DFT results

Formula	Space group	Functional	Theoretical band gap [eV]	expt.
Mn₅FeO₁₂	C2/m, monoclinic	hybrid DFT (HSE06)	3.0	-
Zn2VO(PO4)2	I4cm	hybrid DFT (HSE06)	4.7	-
Sc₃PSe₂	C2/m, monoclinic	hybrid DFT (HSE06)	0.0	-
Ca₃Ag₂Zn₂Sb₄	P3̄m1, trigonal	r2SCAN+rVV10	0.0	-
C₁₂H₄₄N₄O₁₆P₄	P1̄, triclinic	hybrid DFT (HSE06)	7.8	-
KSbClF₃	Pbca, orthorhombic	DFT (r2SCAN)	5.1	-
Cu2HgSnTe3S	Cm	hybrid DFT (HSE06)	0.4	-
RbScSn2F8	P-1	hybrid DFT (HSE06)	4.1	-
Gd₆RhCl₁₀	P1̄, triclinic	hybrid DFT (HSE06)	0.5	-
ordered Ba₀.₇₅Sr₀.₂₅S	Cmmm, orthorhombic	hybrid DFT (HSE06)	3.1	-
Ce2YN3	Immm	hybrid DFT (HSE06)	0.0	-
CaInF₅	Immm, orthorhombic	hybrid DFT (HSE06)	7.4	-
BaYAlSe₄	P2₁/m, monoclinic	hybrid DFT (HSE06)	2.2	-
EuIr2	Fd-3m	hybrid DFT (HSE06)	0.0	band gap 0 eV (a metal, no gap)
AgPb₂US₅	Cmc2₁, orthorhombic	hybrid DFT (HSE06)	1.6	-
CaYO(BO₃)	Pnma, orthorhombic	hybrid DFT (HSE06)	6.1	-
FrCoAmS3	Cmcm	hybrid DFT (HSE06)	0.7	-
chalcopyrite-type NaPN₂	-	GW (G₀W₀@r2SCAN)	7.1	-
Ra₂ScWO₆	R3̄m, rhombohedral	hybrid DFT (HSE06)	0.7	-
Fr₃Ce(PO₄)₂	P3̄m1, trigonal	r2SCAN+U	2.2	-
Gd₃Te₂Se₂	C2/m, monoclinic	hybrid DFT (HSE06)	0.0	-
SrCu₂P₄	Fddd, orthorhombic	DFT (r2SCAN)	0.0	-
CsSrSbBr₆	P312, trigonal	hybrid DFT (HSE06)	3.8	-
CsMnCrF6	P312	hybrid DFT (HSE06)	5.0	-